Relaxed structures from a DFT study of the reaction Cu(P(CH3)3)(acac)* → Cu(CH3C(O)CHC(CH2)O)(P(CH3)3)* + H* on Al-terminated θ-CuAl2(001) precovered with 2.7 CH3CH(CH2)CH3 per nm²

They can include metastable forms and reference structures, such as a clean host or a free molecule. Learned potentials proposed many of the starting structures, and made any amorphous part.

A slab (Al80C20Cu30H45), relaxed in rev-vdW-DF2 with the first 60 atoms held:
175
Lattice="13.5152 0 0 0 13.5152 0 0 0 25" pbc="T T F"
Al 2.275 0.068 6
Al 5.474 0.428 6
Al 13.447 2.275 6
Al 3.131 2.635 6
Al 7.681 2.771 6
Al 10.88 3.131 6
Al 5.338 4.978 6
Al 8.537 5.338 6
Al 13.087 5.474 6
Al 2.771 5.834 6
Al 10.744 7.681 6
Al 0.428 8.041 6
Al 4.978 8.177 6
Al 8.177 8.537 6
Al 2.635 10.384 6
Al 5.834 10.744 6
Al 10.384 10.88 6
Al 0.068 11.24 6
Al 8.041 13.087 6
Al 11.24 13.447 6
Cu 0 0 7.218
Cu 9.461 1.352 7.218
Cu 5.406 2.703 7.218
Cu 1.352 4.055 7.218
Cu 10.812 5.406 7.218
Cu 6.758 6.758 7.218
Cu 2.703 8.109 7.218
Cu 12.164 9.461 7.218
Cu 8.109 10.812 7.218
Cu 4.055 12.164 7.218
Al 3.987 0.924 8.435
Al 7.186 1.284 8.435
Al 11.736 1.419 8.435
Al 1.419 1.779 8.435
Al 9.393 3.627 8.435
Al 12.591 3.987 8.435
Al 3.627 4.122 8.435
Al 6.826 4.482 8.435
Al 1.284 6.33 8.435
Al 4.482 6.69 8.435
Al 9.033 6.826 8.435
Al 12.232 7.186 8.435
Al 6.69 9.033 8.435
Al 9.889 9.393 8.435
Al 0.924 9.529 8.435
Al 4.122 9.889 8.435
Al 12.096 11.736 8.435
Al 1.779 12.096 8.435
Al 6.33 12.232 8.435
Al 9.529 12.591 8.435
Cu 0 0 9.653
Cu 9.461 1.352 9.653
Cu 5.406 2.703 9.653
Cu 1.352 4.055 9.653
Cu 10.812 5.406 9.653
Cu 6.758 6.758 9.653
Cu 2.703 8.109 9.653
Cu 12.164 9.461 9.653
Cu 8.109 10.812 9.653
Cu 4.055 12.164 9.653
Al 5.294 4.974 10.749
Al 2.3 0.123 10.778
Al 5.516 0.401 10.762
Al 13.427 2.28 10.805
Al 7.667 2.781 10.824
Al 10.897 3.133 10.787
Al 8.542 5.366 10.834
Al 13.081 5.478 10.829
Al 2.774 5.801 10.786
Al 0.409 8.024 10.811
Al 5.003 8.207 10.819
Al 8.223 8.522 10.846
Al 2.581 10.403 10.772
Al 8.038 13.052 10.813
Al 11.229 13.362 10.754
Al 3.148 2.689 10.892
Al 10.713 7.709 10.894
Al 5.884 10.783 10.9
Al 10.372 10.81 10.856
Al 0.012 11.251 10.889
Cu 9.424 1.322 12.11
Cu 5.376 2.662 12.127
Cu 1.371 4.036 12.14
Cu 6.76 6.741 12.128
Cu 2.718 8.075 12.108
Cu 4.09 12.137 12.109
Cu 13.498 13.505 12.113
Cu 10.761 5.448 12.168
Cu 12.158 9.498 12.179
Cu 8.14 10.805 12.186
Al 7.088 0.982 13.004
Al 11.719 1.46 13.028
Al 1.481 1.721 13.029
Al 9.305 3.561 13.027
Al 6.734 4.409 13.046
Al 4.391 6.406 12.975
Al 4.139 9.841 13.048
Al 1.81 12.056 13.029
Al 9.782 12.596 13.01
Al 3.979 0.865 13.054
Al 12.567 3.947 13.085
Al 1.297 6.299 13.104
Al 12.339 7.167 13.072
Al 6.64 9.015 13.055
Al 0.981 9.549 13.06
Al 8.755 6.204 13.543
Al 10.102 9.969 13.535
Al 3.554 3.833 13.565
Al 12.414 11.777 13.58
Al 6.198 11.975 13.558
H 12.748 1.022 15.309
H 10.435 8.23 15.348
C 10.337 9.328 15.426
H 5.641 2.303 15.454
H 6.122 6.983 15.52
H 4.288 10.381 15.503
C 6.141 11.509 15.523
H 3.721 12.833 15.512
C 3.242 3.722 15.56
C 8.768 6.213 15.552
H 6.891 10.708 15.636
C 12.831 11.73 15.566
H 2.15 3.883 15.662
H 7.207 4.692 15.665
H 11.354 9.67 15.682
H 1.111 12.943 15.728
H 9.72 5.71 15.811
H 13.285 10.737 15.751
H 3.271 1.592 15.888
H 8.854 7.241 15.925
H 9.082 11.762 15.898
H 3.718 4.629 15.983
H 11.843 11.703 16.054
H 6.55 12.383 16.067
C 4.831 11.08 16.188
C 12.953 0.635 16.322
C 7.587 5.541 16.277
H 8.361 9.332 16.297
C 0.154 12.801 16.274
C 3.667 2.501 16.385
C 3.918 12.273 16.442
C 5.19 2.382 16.458
C 6.436 6.528 16.475
C 9.375 9.688 16.57
H 11.985 0.543 16.844
H 0.038 1.397 16.844
C 9.288 11.197 16.822
H 5.616 3.275 16.944
H 5.556 6.044 16.926
H 2.953 11.96 16.862
H 5.507 1.501 17.039
H 6.752 7.345 17.146
H 10.235 11.57 17.242
H 4.39 12.969 17.156
H 5.688 9.41 17.304
H 8.811 4.19 17.483
C 5.079 10.307 17.488
H 8.49 11.43 17.543
C 8.032 4.955 17.622
H 0.991 11.378 17.717
C 0.484 12.355 17.706
C 3.072 2.544 17.798
H 1.973 2.608 17.765
H 9.842 7.896 17.753
C 9.787 8.988 17.873
H 4.132 9.989 17.955
H 7.19 4.491 18.16
H 10.783 9.34 18.189
H 5.618 10.941 18.211
H 1.128 13.086 18.222
H 3.442 3.428 18.345
H 8.447 5.748 18.266
H 13.07 12.251 18.29
H 3.345 1.648 18.379
H 9.076 9.208 18.686
